Computed values

DFT (PBEsol) gives BaCa<sub>4</sub>Bi<sub>2</sub>O<sub>2</sub> (Pmm2, no. 25) a formation energy of -1.77 eV atom⁻¹.